First-principles data

Within r²SCAN + T-matrix and Boltzmann transport, a tungsten-on-silicon substitution ($\mathrm{W_{Si}}$) in β-SiC (q = +1, S = 1/2, n$_{def}$ = 1 × 10²⁰ cm⁻³, no scattering by free electrons or holes) (remark: this method missed its lab check on dopants that give free carriers; the defect's scattering is probably a little low; leaves out scattering by the defect's spin or reorientation; the force constants are rough) is found to have a κ$_{L}$ (300 K, defect IFC perturbation only) of 227 W/mK.